DFT results

Formula, Symmetry, System, Theory, Remark, Result
FeIr2Rh, "I-4m2, #119", at 4 GPa, DFT-r2SCAN, -, frequency of the lowest Γ-point optical mode (negative values denote imaginary frequencies) 136.3 cm⁻¹
K2PdS2, Cmc21, -, DD-RSH-CAM, -, calculated VBM–CBM gap 3.22 eV
YSeF, Pnma, -, B1WC, -, calculated VBM–CBM gap 3.39 eV
ordered Ba0.875Sr0.125Si2, "Pm, #6", -, DFT-r2SCAN, -, density ρ 3.577 g/cm^3; nearest-neighbor distance averaged over all atoms 2.725 Å; cell parameter a 8.943 Å; b lattice parameter 6.727 Å; lattice constant c 11.56 Å; conventional unit cell angle β 90.10 °
1T-TiS2, -, -1% uniaxial strain parallel to [11-20], HSE06+D3(BJ), -, frequency of the lowest Γ-point optical mode (negative values denote imaginary frequencies) 147.3 cm⁻¹
3R delafossite YCuO2, -, -, DFT-r2SCAN, -, εs 10.3
Ga5PAs3Sb, "Imm2, #44", -, DFT-r2SCAN, without LO-TO splitting, highest Γ-point phonon frequency 347 cm⁻¹
SnPbTi2O6, P4mm, -, DFT-HSE06, -, calculated lowest direct bandgap 3.385 eV
LaPdIn2Si, "Imm2, #44", -, r2SCAN+SOC, -, volume 22.2 Å³ per atom
NbCd3, "Pm-3m, #221", -, DFT-HSE06, without LO-TO splitting, highest Γ-point phonon frequency 186 cm⁻¹
Co3PtN, Pm-3m, -2% biaxial strain in the (001) plane, DFT-r2SCAN, -, DOS within ~0.2 eV of EF 0.753 states/eV per atom; spin polarization near EF -79.36 %; highest spin magnetic moment among all atomic sites 1.790 Bohr magnetons; strain energy per atom 12.29 meV per atom; average of the two in-plane principal stresses (tension taken as positive) -9.420 GPa
ZrNbVN3, "P6322, #182", -, MS-B86bl, -, volume 10.9 Å³ per atom